CdHgSTe (11-20) (P3m1, trigonal), film 8.7 angstroms in thickness; LAK (remark: doubtful: it includes the strain energy of another functional's geometry); surface energy per unit area 0.1 J/m^2
β-SbO2 (C2/c), (001) surface, 6.5 Å film; SevenNet-l3i5 (machine-learned potential); surface energy per unit area 0.9 J/m^2
pilsenite (Bi4Te3) (R-3m, rhombohedral), (11-20) slab, film 8.9 angstroms in thickness; DFT-PBEsol; surface energy per unit area 0.5 J/m^2
SnSiO4 (Cmmm), (010) surface, 12.9 Å film; DFT-r2SCAN; surface energy per unit area 1.4 J/m^2
RhPd2 (C2/m), (100) surface, 20.2 Å film; MACE-MPA-0 (machine-learned potential); surface energy per unit area 1.7 J/m^2
Ti4C3N (11-20) (R-3m, rhombohedral), film 7.6 angstroms in thickness; PET-MAD-S 1.6 (machine-learned potential); surface energy per unit area 3.8 J/m^2
cuprite-type silver(I) oxide (1 1 1), film 11.1 angstroms in thickness; DFT-PBE; surface energy per unit area 0.5 J/m^2
Li3Cl2I (1 1 0) (I4/mmm, tetragonal), film 8.2 angstroms in thickness; PET-OMAD-S (machine-learned potential); surface energy per unit area 0.1 J/m^2
AlGaP2 (P3m1), (11-20) surface, 7.8 Å film; PET-OMAD-S (machine-learned potential); surface energy per unit area 0.9 J/m^2
AlNbN2 (R-3m), (11-20) surface, 7.2 Å film; DFT (LDA) (remark: doubtful: it includes the strain energy of another functional's geometry); surface energy per unit area 3.3 J/m^2
MgZnO2 (11-20) (P3m1, trigonal), film 6.6 angstroms in thickness; DFT (LDA) (remark: doubtful: it includes the strain energy of another functional's geometry); surface energy per unit area 1.4 J/m^2
TiNbSi2 (Immm), (100) surface, 3.6 Å film; PW91 (remark: doubtful: it includes the strain energy of another functional's geometry); surface energy per unit area 1.9 J/m^2
PdSbSe (0 0 1) (P213, cubic), film 6.3 angstroms in thickness; DFT-PBEsol; surface energy per unit area 0.6 J/m^2
Ru2CoPtAl4 (1 1 0) (P4/mmm, tetragonal), film 8.4 angstroms in thickness; DFT-r2SCAN (remark: doubtful: it includes the strain energy of another functional's geometry); surface energy per unit area 2.1 J/m^2
Co (cobalt) (Fm-3m, cubic), (1 1 1) slab, film 6.0 angstroms in thickness; MEAM (force field); surface energy per unit area 1.9 J/m^2; vs experiment: Co (Fm-3m): mean surface energy = 2.282 J/m² (high temperature, near melting point)
CuAl3 (11-20) (R-3m, rhombohedral), film 8.5 angstroms in thickness; DFT-PBEsol (remark: doubtful: it includes the strain energy of another functional's geometry); surface energy per unit area 1.3 J/m^2
wurtzite aluminum arsenide (10-10), film 6.9 angstroms in thickness; PET-OMat-S (machine-learned potential); surface energy per unit area 0.6 J/m^2
HfTiN2 (P-6m2), (11-20) surface, 9.2 Å film; PET-OMAD-S (machine-learned potential); surface energy per unit area 2.6 J/m^2
Ca2N (dicalcium nitride) (R-3m, rhombohedral), (11-20) slab, film 3.6 angstroms in thickness; PET-OMat-S (machine-learned potential); surface energy per unit area 0.5 J/m^2
perovskite sodium magnesium fluoride (0 0 1) (Pnma, orthorhombic), film 8.0 angstroms in thickness; DFT-PBEsol; surface energy per unit area 0.7 J/m^2
B20 NiSi (P213), (001) surface, 4.5 Å film; vdW-DF2 (remark: doubtful: it includes the strain energy of another functional's geometry); surface energy per unit area 0.5 J/m^2
Ti2CrN3 (Immm), (001) surface, 8.8 Å film; DFT-r2SCAN; surface energy per unit area 2.8 J/m^2
PdSn (1 0 0) (Pnma, orthorhombic), film 12.3 angstroms in thickness; MACE-MPA-0 (machine-learned potential); surface energy per unit area 1.1 J/m^2
AlSb (F-43m), (110) surface, 13.1 Å film; vdW-DF-C09 (remark: doubtful: it includes the strain energy of another functional's geometry); surface energy per unit area 0.8 J/m^2
BAlSb2 (11-20) (R3m, rhombohedral), film 6.1 angstroms in thickness; DFT (LDA); surface energy per unit area 0.6 J/m^2
TiGeO4 (0 1 0) (Cmmm, orthorhombic), film 6.4 angstroms in thickness; DFT-r2SCAN; surface energy per unit area 0.9 J/m^2
WMoSi4 (1 1 0) (C2/m, monoclinic), film 11.8 angstroms in thickness; PET-MAD-S 1.6 (machine-learned potential); surface energy per unit area 2.3 J/m^2
B1 indium nitride (0 0 1), film 14.0 angstroms in thickness; DFT-r2SCAN; surface energy per unit area 1.0 J/m^2
α-gallium (0 1 0), film 15.3 angstroms in thickness; MACE-MPA-0 (machine-learned potential); surface energy per unit area 0.6 J/m^2; vs experiment: Ga (Cmce): mean surface energy = 0.77 J/m² (293 K)
W4Mo (0001) (R-3m, rhombohedral), film 18.2 angstroms in thickness; DFT-PBEsol; surface energy per unit area 3.8 J/m^2
HfTiO4 (C2/m), (100) surface, 5.1 Å film; MACE-MPA-0 (machine-learned potential); surface energy per unit area 0.9 J/m^2
Hg2SeTe (P3m1), (11-20) surface, 6.6 Å film; DFT-r2SCAN (remark: doubtful: it includes the strain energy of another functional's geometry); surface energy per unit area 0.1 J/m^2